Computed values

At the DFT-r2SCAN level, rhombohedral NaEuC$_2$O$_6$ (R$\bar{3}$, no. 148) (remark: the magnetic order is undecided) shows a net magnetization of 0.60 μ_B/atom. According to DFT-r2SCAN, Ca7Y2O10 (P-1) has a net magnetization of 0.00 μ_B/atom. According to DFT-r2SCAN, monoclinic In$_2$Au$_7$Pt (Pm, no. 6) has a net magnetization of 0.00 μ_B/atom. At the DFT-HSE06 level, alpha-calcium borohydride (Fddd, no. 70) shows a net magnetization of 0.00 μ_B/atom. According to r²SCAN+D4, triclinic Lu(OH)$_3$·H$_2$O (P1, no. 1) has a net magnetization of 0.00 μ_B/atom. At the DFT-PBE level, tetragonal AlFe$_3$La (P4/nmm, no. 129) shows a net magnetization of 0.00 μ_B/atom. According to DFT-r2SCAN, tetragonal BiMnRaSb (I4/mmm, no. 139) has a net magnetization of 0.00 μ_B/atom. At the r²SCAN+U level, rhombohedral Cr$_2$LiRbO$_4$ (R$\bar{3}$m, no. 166) shows a net magnetization of 0.00 μ_B/atom. At the r²SCAN+rVV10 level, wurtzite ZnTe (P63mc) shows a net magnetization of 0.00 μ_B/atom. According to r²SCAN+rVV10, double perovskite ScMn$_2$SbO$_6$ has a net magnetization of 0.00 μ_B/atom. According to DFT-r2SCAN, 2H-BaCoO3 (P63/mmc) (remark: the magnetic order is undecided) has a net magnetization of 0.20 μ_B/atom. According to DFT-r2SCAN, tetragonal CuLi$_3$S$_2$ (P$\bar{4}$m2, no. 115) has a net magnetization of 0.00 μ_B/atom. According to DFT-r2SCAN, tetragonal MnCoO$_4$ (I4$_1$md, no. 109) has a net magnetization of 0.17 μ_B/atom. At the r²SCANh level, MnCl (R-3m) shows a net magnetization of 0.00 μ_B/atom. At the DFT-PBE level, rhombohedral FeLiF$_6$ (R$\bar{3}$, no. 148) shows a net magnetization of 0.00 μ_B/atom. According to r²SCAN+rVV10, hexagonal Ca$_4$OF$_6$ (P6$_3$mc, no. 186) has a net magnetization of 0.00 μ_B/atom. According to DFT-r2SCAN, hexagonal Pt$_5$La (P6/mmm, no. 191) has a net magnetization of 0.00 μ_B/atom. At the DFT-r2SCAN level, NaZr2Zn6 (P6/mmm) shows a net magnetization of 0.00 μ_B/atom. According to DFT-PBE, CrSeI (I41md) has a net magnetization of 1.00 μ_B/atom. At the DFT-r2SCAN level, tetragonal rubidium tellurate (Rb$_2$TeO$_4$) (I4/mmm, no. 139) shows a net magnetization of 0.00 μ_B/atom. According to DFT-PBE, orthorhombic Nb$_2$CaO$_4$ (Pnnm, no. 58) has a net magnetization of 0.00 μ_B/atom. At the r²SCANh level, tetragonal NbCs$_2$SF$_5$ (I4mm, no. 107) shows a net magnetization of 0.00 μ_B/atom. At the r²SCAN+U level, orthorhombic FeKRb$_2$F$_5$ (Imm2, no. 44) (remark: the magnetic order is undecided) shows a net magnetization of 0.44 μ_B/atom. According to r²SCAN+rVV10, Cs2Co2O5 (Cmce) has a net magnetization of 0.00 μ_B/atom.